First-principles data

A Zn substitutional on In in hexagonal GaInO3 (P6_3/mmc) (1 in 6) was studied in LDA, where its calculated largest gap near EF equals 1.656 eV and its calculated HOMO-LUMO energy gap ΔEHL equals 0.000 eV. Experiment gives undoped GaInO3 (β-Ga2O3 type, C2/m) a band gap of 3.3 eV (approximate).